[HSE06 hybrid DFT] ZrSiO4 (I41/amd), P on Si's site next to a vacancy of O, in its lowest form at each charge (remark: the spin is unsure; not checked against measurements): lowest principal value of the elastic dipole (positive if it expands the crystal) (charge -1, Fermi level at the valence band top) = -3.1 eV, middle principal value of the elastic dipole (positive if it expands the crystal) (charge -1, Fermi level at the valence band top) = -1.2 eV, highest principal value of the elastic dipole (positive if it expands the crystal) (charge -1, Fermi level at the valence band top) = 1.8 eV
[ωB97X-D3(BJ)] RC for the gas-phase protolysis Hf(N(CH3)2)4 + N2H4 → Hf(N(CH3)2)3(NH2NH) + HN(CH3)2, singlet: entropy at 298 K and 1 bar relative to the separated reactants = -175.1 J/(mol K), total Hirshfeld charge on the first reactant's atoms = -0.17 e
[HSE06 hybrid DFT] O vacancy with added F near the interface of Al2O3 on In0.5Ga0.5As(001) terminated by As, 1.8 Å into the amorphous Al2O3 from interface 1, the upper As-terminated (001) face of In0.5Ga0.5As against Al2O3 (remark: one site in one model; the carrier is trapped on other atoms nearby; not checked against measurements): binding energy (positive if bound) relative to a free F atom (charge +1 before and after) = 6.54 eV
[HSE06 on r2SCAN geometries] GaN (P63mc) at a doping level of 2.7×10²¹ cm⁻³ (6.25% substitution of Ga by Ti), periodic array of neutral dopants, at the undoped r2SCAN lattice, site symmetry m, no spin-orbit coupling (remark: not checked against measurements; another form is close in energy, and other methods may prefer it): mean energy of the minority-spin Ti d level in the conduction band (above the valence band edge) = 6.08 eV, bottom of the minority-spin Ti d level in the conduction band (above the valence band edge) = 5.26 eV, top of the minority-spin Ti d level in the conduction band (above the valence band edge) = 7.37 eV, filling of the minority-spin Ti d level in the conduction band = 0.0 %, share on Ti of the minority-spin Ti d level in the conduction band = 49 %
[HSE06 hybrid DFT] all-amorphous ZrO2-on-Al2O3 stack, O atom (bonded to 4 Zr at 2.11 to 2.50 Å; 2.1 Å from the defect's centre; 4.4 Å into the amorphous ZrO2 from the interface) at an O vacancy (charge +2; 5.5 Å into the amorphous ZrO2 from the interface) in a stack (remark: one small model of the interface; includes a wider rearrangement of the stack): intrinsic-atomic-orbital (IAO) charge of O (ground state) = -0.84 e
[rev-vdW-DF2] sublimation In2(C4H7O3)2(Me)4(s) → In2(C4H7O3)2(Me)4(g) (C4H7O3 has SMILES COC(=O)C(C)[O-]), molecular crystal, space group P21 (remark: this method missed its lab check on differences between like compounds; probably too high, as the crystal has no thermal expansion or disorder): sublimation entropy at 298 K and 1 bar = 294 J/(mol K)
[r2SCAN meta-GGA] 4H-CSi, magnesium-boron pair (Mg_{Si}–B_{Si}), 4H polytype, charge -1, C1 symmetry, local vibrational mode: the 2nd highest of 3, in a phonon gap (remark: the ground state's spin is unsure): share of the mode's kinetic energy (on a C 1.76 Å from the defect's B, the higher in share of 2 such) = 0.39, share of the mode's kinetic energy (on a C 1.76 Å from the defect's B, the lower in share of 2 such) = 0.20, share of the mode's kinetic energy (on the defect's B) = 0.11
[PBEsol ΔSCF on r2SCAN+rVV10 geometries] pristine GaN(10-10), surface Ga atom (bonded to H and 3 N; 0.1 Å below the adsorbate-free surface's top heavy atom) beside reacted B2H6 (rearranged), coverage 1.01 per nm² (remark: its lab check passed, but had no case like this; its calibration, in a metal, may not carry over; other products may be lower): core-level Ga 2p3/2 binding energy (from the vacuum level of the adsorbate-free surface, calibrated to one measured line) = 1122.35 eV
[DFT (PBEsol)] HfSi2 (Cmcm), off-center N on Si's site, the 4c Si site whose nearest neighbor is Si at 2.58 Å (remark: not checked against measurements; only metastable, as the same atoms are lower as a pair): formation energy relative to that of N's most stable site (extreme Hf-rich limit, where a native defect costs no energy) = 1.13 eV, formation energy relative to that of N's most stable site (extreme Si-rich limit, where a native defect costs no energy) = 2.84 eV, formation energy relative to that of N's most stable site (chemical potentials midway between their two extremes) = 1.13 eV
[DFT (PBEsol)] cubic CuPd (Pm-3m, no. 221), in tension along [111], other stresses relaxed (remark: past the first instability in r2SCAN): true tensile stress (at 25% tensile strain) = 18.2 GPa
[harmonic transition-state theory on rev-vdW-DF2] the reaction Si2H6* + I* → SiH3SiH2* + HI* on Si-terminated Mo3Si(110) precovered with 5.9 I per nm², 1.35 nm² cell (remark: this method missed its lab check on clean surfaces' barriers; it may split as it lands; the barrier may be too high, as the path starts above the reactants' lowest state; the layer rearranges into a higher form than its reference, and a lower one may exist): log10 of the forward rate constant in s⁻¹ (200 °C, per site at unit coverages) = -1.9, log10 of the forward rate constant in s⁻¹ (300 °C, per site at unit coverages) = 0.4, log10 of the forward rate constant in s⁻¹ (400 °C, per site at unit coverages) = 2.0
[ωB97M-V/SMD//B3LYP-D4] aqueous cleavage of the Si-O bond of Si(OSi(OH)3)2(OH)-OSi(OH)3 (a cluster model of SiO2) by water (helped by H3PO4), 3 further explicit waters, etchant at 1 mol/L, associative path (remark: this method missed its lab check; in ωB97M-V/SMD it lies below a neighboring minimum, so is no barrier from that side): Gibbs energy of the second transition state relative to the separated reactants (H transfer, 25 °C) = 62.1 kJ/mol
[r2SCAN+rVV10] HfSiO4 in the amorphous state, reaction Hf-O + H2S → Hf-SH + H-O of one molecule with one Hf-O bond, at one 2.07 Å bond picked as typical, with the attacked Hf bonded to 6 O, and the leaving O to 1 Si and 2 Hf at angles of 100° and 141° to the bond (remark: barely checked against measurements; a learned potential made the glass; probably about 0.2 eV too low, to judge by coupled cluster on molecules; the search is unsure in glasses with a metal; the attacked bond doesn't fully break): transition-state energy (relative to the free gas and the empty glass) = 1.77 eV, activation barrier (from the molecule's lowest state beside the bond) = 0.63 eV
[binary-encounter-Bethe (BEB) theory on G0W0 levels//ωB97X-D3(BJ)] gaseous SiH2(OiPr), name: dihydrido(isopropoxo)silicon (remark: not checked against measurements): total electron-impact ionization cross section at 10 eV = 0.253 Å², total electron-impact ionization cross section at 12 eV = 0.594 Å², total electron-impact ionization cross section at 15 eV = 1.94 Å², total electron-impact ionization cross section at 20 eV = 5.17 Å², total electron-impact ionization cross section at 30 eV = 9.92 Å², total electron-impact ionization cross section at 50 eV = 13.7 Å²
[r2SCAN meta-GGA] W(001)/orthorhombic Hf0.5Zr0.5O2/W(001) stack with 6.0 extra O atoms per nm², Zr atom (bonded to 6 O at 2.07 to 2.19 Å and 1 F at 2.10 Å; bonded to the added F; 2.9 Å into the orthorhombic Hf0.5Zr0.5O2 from the electrode's outer plane that the polarization points towards) at interstitial F (2.5 Å into the orthorhombic Hf0.5Zr0.5O2 from the electrode's outer plane that the polarization points towards) in a stack (remark: one small model of the interface; the stack has a lower, rebuilt form; includes a wider rearrangement of the stack): Bader charge of Zr (ground state) = 2.69 e, gain of electrons on the atom with a core hole (in the bands within about 1 eV of the Fermi level) = 0.68
[HSE06 ΔSCF on r2SCAN+rVV10 geometries] fluorinated wurtzite ZnO(10-10), with 11.9 F per nm², surface Zn atom (bonded to 2 F and O, and to 2 F of the adsorbate; 2.6 Å below the adsorbate-free surface's top heavy atom) beside reacted MoF6 (split into F5MoO (with O from the slab, on Zn) and F (on Zn)), coverage 0.75 per nm² (remark: its lab check passed, but had no case like this; the surface is metastable, as it has a lower form; other products may be lower): core-level Zn 2p3/2 binding-energy shift (relative to the substrate's own line) = 1.07 eV
[rev-vdW-DF2] hydroxylated α-Al2O3(0001), with 15.3 bridging OH per nm², band of the skeletal bend at C bonded to O and Ru (mixed with the skeletal bend at Ru bonded to six C and O; the 2nd highest in wavenumber of 3 such; 2 modes per cell) at the reacting site after the step Ru(dmbd)(CO)3 → Ru(dmbd)(CO)2* + CO (dmbd = 2,3-dimethylbutadiene), 1.4 nm² cell (remark: not checked against measurements; the product may have lower forms; less sure, as it couples to atoms that were held): infrared intensity (per cell, field normal to the surface) = 0.2 km/mol
[r2SCAN meta-GGA] zinc-blende GaAs (F-43m), S on As's site next to Si on Ga's site, charge 0, C3v symmetry, atom: the defect's S, with 3 Ga as neighbours: single-atom (Einstein) wavenumber (stiffest axis, with all other atoms held) = 300 cm-1, single-atom (Einstein) wavenumber (middle axis, with all other atoms held) = 299 cm-1, single-atom (Einstein) wavenumber (softest axis, with all other atoms held) = 129 cm-1
[r2SCAN meta-GGA] amorphous In-Ga-Zn oxide (In:Ga:Zn = 2:1:2), O atom (bonded to 2 Ga and 1 Zn; to 1 In, 2 Ga and 1 Zn without the defect; 3.30 Å from the defect) at interstitial H (charge -1; as a hydroxyl; nearest metals Zn at 2.3 Å, Zn at 2.4 Å, In at 2.4 Å, Zn at 2.5 Å and Ga at 3.3 Å) (remark: such values missed their lab check; a learned potential made the glass; it may ionize in a larger cell; metals trap two of the electrons, and in HSE06 such forms are almost never as stable as charge +1): quadrupole coupling C_Q of ¹⁷O = 5.11 MHz, field-gradient asymmetry η = 0.23
[rev-vdW-DF2] H2O on the Ru(10-15) surface at a trimethylenemethane precoverage of 2.2 nm⁻², 1.35 nm² cell, tmm: trimethylenemethane (remark: the layer rearranges into a lower form than its reference; the search may have missed a lower arrangement of the layer): shortest bond from adsorbate O to surface Ru = 2.30 Å, longest O-H bond length within the adsorbate = 0.99 Å
[LAK on r2SCAN geometries] a-In-Ga-O (cation ratio In:Ga = 1:2), Ga atom (bonded to 5 O; to 4 O without the defect; 2.71 Å from the defect) at an O vacancy holding two H (charge +2; as one H on metal and a hydroxyl; the missing O was bonded to 3 Ga; nearest metals Ga at 1.8 Å, Ga at 2.3 Å, Ga at 2.7 Å, Ga at 3.0 Å and Ga at 3.0 Å) (remark: such values missed their lab check; a learned potential made the glass): quadrupole coupling C_Q of ⁷¹Ga = 19.7 MHz
[rev-vdW-DF2] substitutional S on one Al site 2.9 Å below the Al-terminated NiAl(100) surface (remark: this method missed its lab check on pure metals; run without spin, though it may be magnetic): segregation energy (from the like site 5.7 Å deep, negative if this site is favored) = -0.60 eV
[harmonic transition-state theory on rev-vdW-DF2] Si3H8* → SiH3SiH2SiH2* + H* on I-precovered, Si-terminated TaSi2(10-12) (6.5 I/nm²), 1.53 nm² cell (remark: this method missed its lab check on clean surfaces' barriers; the surface itself rearranges; an adsorbed state may be short-lived; the search may have missed a lower arrangement of the layer; the barrier may be far too high, as the top wasn't joined to the reactant; no saddle, as the path falls straight to the products; further bonds break past the saddle): log10 of the backward rate constant in s⁻¹ (300 °C, per site at unit coverages) = 5.3
[r2SCAN meta-GGA] amorphous indium gallium zinc oxide with an atomic ratio of In:Ga:Zn = 1:3:2, Ga atom (bonded to 4 O; to 5 O without the defect; 2.31 Å from the defect) at an O vacancy holding one H (charge +1; as H on metal; the missing O was bonded to 2 Ga and 2 Zn; nearest metals Zn at 1.7 Å, Ga at 1.9 Å, Ga at 2.3 Å, Zn at 2.4 Å and Ga at 3.4 Å) (remark: not checked against measurements; a learned potential made the glass; without the cell's charged background, about 0.2 eV higher per unit of positive charge; with the core hole its sign may differ): initial-state Ga 1s binding-energy shift (relative to its element's mean in the defect-free film) = 0.25 eV, initial-state Ga 1s binding-energy shift (relative to the same atom without the defect) = 0.24 eV